DFT results

crystal & symmetry & system & theory & result \\
\hline
monoclinic Al₇Ti₄Ge & No. 5 & middle pair & vdW-DF3-opt1 & near-Fermi-level density of states (DOS, window half-width ≈ 0.4 eV) 0.502 states/eV per atom \\
orthorhombic PtSc₃C & No. 74 & neutral V_Sc (15-fold site), 30-atom simulation cell & HISS & near-Fermi-level density of states (DOS, window half-width ≈ 0.4 eV) 0.479 states/eV per atom \\
TiTaCo3Cu & R3m & Hf substituting for Ti, 1 in 4 & r²SCAN & near-Fermi-level density of states (DOS, window half-width ≈ 0.4 eV) 1.212 states/eV per atom \\
BaScP2O8 & P-3m1 & Sb substituting for P, 1 in 6 & r²SCAN & near-Fermi-level density of states (DOS, window half-width ≈ 0.4 eV) 0.706 states/eV per atom \\
trigonal Al₃In₃N₂As₄ & No. 156 & Ge_As (site 3 of 4), on 1 of 12 sublattice sites & r2SCAN+SOC & near-Fermi-level density of states (DOS, window half-width ≈ 0.4 eV) 0.117 states/eV per atom \\
Sb5Se8 & F-43m & - & rev-vdW-DF2 & near-Fermi-level density of states (DOS, window half-width ≈ 0.4 eV) 0.228 states/eV per atom \\
monoclinic HfSi₂ & No. 15 & Ga_Si (next to 4 Hf and 4 Si), on 1 of 20 sublattice sites & r²SCAN & near-Fermi-level density of states (DOS, window half-width ≈ 0.4 eV) 0.200 states/eV per atom \\
CrPt6Sb & P4/mmm & neutral Pt vacancy (next to 2 Cr, 8 Pt and 2 Sb), 32-atom cell & r²SCAN & near-Fermi-level density of states (DOS, window half-width ≈ 0.4 eV) 0.786 states/eV per atom; spin polarisation near the Fermi level 44.90 %; net spin magnetization integrated over the cell 14.76 μB; largest local magnetic moment (spin contribution) 3.404 μB \\